Simulation summary

[r2SCAN meta-GGA] Co2 Hf1 Sc1 Si2 (Pmn21, #31): site magnetic moment (max.) = 0.94 μ_B, J_s = 0.00 T, magnitude of the spin polarisation of the Fermi-level density of states = 0.00 %, energy change from FM to the most stable non-FM ordering = -28 meV per magnetic atom
[r²SCAN+U] Cd2Fe3RhO8 (R-3m): K_0 = 175 GPa
[HSE06 hybrid DFT] Ag4 Au1 O32 Ru3 S8 (P-1, #2): volume per atom = 13.8 Å^3/atom
[r2SCAN meta-GGA] SrSc11Zr4N16 (I4/mmm): volumetric mass density = 5.12 g/cm3, crystal binding energy relative to isolated atoms = 6.58 eV per atom, density of states at the Fermi level = 0.119 per eV per atom